First-principles data

We ran DFT (LDA) on Ga5AlP5As (space group Cm) and found that its enthalpy of formation is -0.3 eV per atom.

We ran DFT-PBEsol on WMoSiN (space group Pmm2) and found that its enthalpy of formation is -0.2 eV per atom.

When HgTiCO (space group P3m1) is calculated with DFT-PBEsol, the enthalpy of formation is -0.5 eV per atom.

When A15 vanadium-gallium is calculated with SevenNet-l3i5 (machine-learned potential), the enthalpy of formation is -0.2 eV per atom.

When indium silver oxide (InAgO) (space group Cmme) is calculated with DFT (LDA) (remark: doubtful: it relaxed to a cell whose proportions differ from the given one's by over 8%), the enthalpy of formation is -0.5 eV per atom.

When the La-Ni-Al compound La2NiAl7 (space group I41md) is calculated with DFT-PBE, the enthalpy of formation is -0.5 eV per atom.

We ran vdW-DF-cx on calcium zirconium trioxide (space group I4/mcm) (remark: doubtful: it includes the strain energy of another functional's geometry) and found that its enthalpy of formation is -3.5 eV per atom. Experiment gives CaZrO3 (Pnma) a formation enthalpy of -1765.2 kJ/mol (298 K).

We ran DFT-r2SCAN on Al2NP (space group R3m) and found that its enthalpy of formation is -0.8 eV per atom.

We ran DFT-PBE on BaPb2Ti3O9 (space group Cmmm) (remark: doubtful: it includes the strain energy of another functional's geometry) and found that its enthalpy of formation is -2.5 eV per atom.

When Cd2CuGeO4 (space group Cm) is calculated with DFT-PBEsol, the enthalpy of formation is -0.9 eV per atom.

We ran PBE+D3(BJ) on Ga4Se3S (space group P3m1) and found that its enthalpy of formation is -0.6 eV per atom.

When NbReSTe3 (space group P3m1) is calculated with DFT (LDA) (remark: doubtful: it includes the strain energy of another functional's geometry), the enthalpy of formation is -0.3 eV per atom.

We ran DFT-PBE on rutile germanium(IV) oxide (space group P42/mnm) (remark: doubtful: it includes the strain energy of another functional's geometry) and found that its enthalpy of formation is -1.6 eV per atom. When it is measured, the formation enthalpy is -580.2 kJ/mol (crII, 298.15 K).

We ran PBE+D3 on ilmenite NaBiO3 (space group R-3) and found that its enthalpy of formation is -1.2 eV per atom.

When potassium scandium niobium oxide (KScNb2O6) (space group P4/mmm) is calculated with DFT-r2SCAN, the enthalpy of formation is -2.7 eV per atom.

We ran PET-MAD-S 1.6 (machine-learned potential) on the Ta-Ti-Al compound TaTiAl6 (space group P-6m2) and found that its enthalpy of formation is -0.3 eV per atom.

We ran r²SCAN+rVV10 on WSSe (space group P-6m2) (remark: doubtful: it includes the strain energy of another functional's geometry) and found that its enthalpy of formation is -0.8 eV per atom.

We ran SevenNet-0+D3(BJ) (machine-learned potential) on magnesium zinc oxide (MgZn2O3) (space group P63mc) and found that its enthalpy of formation is -1.9 eV per atom.

We ran DFT-PBEsol on In2GaNAs2 (space group Cm) and found that its enthalpy of formation is -0.1 eV per atom.

When Ge2ScGaTe5 (space group R3m) is calculated with DFT (LDA), the enthalpy of formation is -0.4 eV per atom.

When cesium indium vanadium phosphide (Cs4InVP4) (space group I222) is calculated with MACE-MPA-0 (machine-learned potential), the enthalpy of formation is -0.4 eV per atom.

We ran PBE+U on Na2Mn3AsO8 (space group R-3m) and found that its enthalpy of formation is -1.9 eV per atom.

We ran PBE+D4 on the Au-Zn-Ga compound AuZnGa4 (space group Pmn21) (remark: doubtful: it includes the strain energy of another functional's geometry) and found that its enthalpy of formation is -0.1 eV per atom.

We ran PW91 on CdAg2Ge (space group Fm-3m) and found that its enthalpy of formation is 0.1 eV per atom.